Simulation summary

Ru4CuAl5, (110) film, t_film ≈ 9 Å, surface ∥ parent {310}_cubic by hybrid DFT (HSE06) → density of states within about 0.2 eV of the Fermi energy 0.312 states/eV per atom
cubic V4GaSe8, (001)-oriented surface, 15.1 Å thin film by r2SCAN+D3(BJ) → density of states within about 0.2 eV of the Fermi energy 0.387 states/eV per atom, spin polarisation of the electronic states near the Fermi level 70.83 %, highest spin moment of any atom 1.873 Bohr magnetons
Sr2Ag2Ge in No. 15, (100)-oriented surface, 9.8 Å thin film by DFT (r2SCAN) → density of states within about 0.2 eV of the Fermi energy 0.442 states/eV per atom
YAlSi in P-62m, (10-10) surface, 12.1 Å film by rMS-RPBEl → density of states within about 0.2 eV of the Fermi energy 0.594 states/eV per atom
MgAu6Zn5 in No. 71, (001)-oriented surface, 6.6 Å thin film by BEEF-vdW → density of states within about 0.2 eV of the Fermi energy 0.403 states/eV per atom
HgSnBi2 in No. 166 by rev-vdW-DF2 → density of states within about 0.2 eV of the Fermi energy 0.613 states/eV per atom, mean Fermi speed 9.782 10⁵ m/s, isotropic shear modulus μ (Hill approximation) 13.22 GPa, VRH Young's modulus 36.06 GPa, second-order elastic constant C11 62.68 GPa, second-order elastic constant C12 30.55 GPa
Sc2In3 in No. 83, (110)-oriented surface, 10.0 Å thin film by DFT-LDA → density of states within about 0.2 eV of the Fermi energy 0.877 states/eV per atom
Co4Pt3 in No. 139, (100)-oriented surface, 4.0 Å thin film by DFT (PBEsol) → density of states within about 0.2 eV of the Fermi energy 1.216 states/eV per atom, spin polarisation of the electronic states near the Fermi level -56.43 %, highest spin moment of any atom 2.012 Bohr magnetons
TaRu3Si2 in P4/mmm by EV93 → density of states within about 0.2 eV of the Fermi energy 0.521 states/eV per atom
Pd5Ni in P4/mmm, (110) surface, 7.7 Å film by BEEF-vdW → density of states within about 0.2 eV of the Fermi energy 1.604 states/eV per atom, spin polarisation of the electronic states near the Fermi level -45.02 %, highest spin moment of any atom 0.925 Bohr magnetons
Na6CdGe2 in No. 12 by HSE12s → density of states within about 0.2 eV of the Fermi energy 0.057 states/eV per atom
Ba4IrCuZn2 in P-6m2, (11-20) surface, 11.1 Å film by GAM → density of states within about 0.2 eV of the Fermi energy 0.693 states/eV per atom
Ta5Mo2 in No. 139, (100)-oriented surface, 6.4 Å thin film by DFT (r2SCAN) → density of states within about 0.2 eV of the Fermi energy 0.852 states/eV per atom
Ti2TaMn in No. 123, (110)-oriented surface, 12.6 Å thin film by DFT (r2SCAN) → density of states within about 0.2 eV of the Fermi energy 0.906 states/eV per atom
UCoAl in No. 189, (10-10)-oriented surface, 5.6 Å thin film by PBEsol+SOC → density of states within about 0.2 eV of the Fermi energy 1.775 states/eV per atom, highest spin moment of any atom 1.756 Bohr magnetons, magnitude of the largest atomic orbital magnetic moment 2.130 Bohr magnetons
CaTl3 in No. 221, (111)-oriented surface, 22.0 Å thin film by DFT (PBEsol) → density of states within about 0.2 eV of the Fermi energy 0.581 states/eV per atom